Simulation summary

We ran r2SCAN on W7ReAlSi3 [C2] and found that its enthalpy of formation is -0.10 eV atom⁻¹.